DFT results

With PET-OMAD-S (machine-learned potential), we obtain for Mo₂Au (space group I4/mmm, no. 139) (20 GPa) an average volume per atom of 14.7 Å^3/atom.